crystal; symmetry; case; theory; result
NbSiSb; P4/nmm; Bi incorporated on the Sb sublattice (Bi_Sb), 1/8 substitution; DFT (r2SCAN); substitutional energy 0.8 eV
Zr3NbCu2; P4/mmm; (1 1 0) face, 9.3 Å thick film; DFT (r2SCAN); "average distance from each atom to its closest neighbor 2.688 Å; geometric slab thickness excluding atomic radii 7.338 Å; closest atom–atom distance 2.604 Å"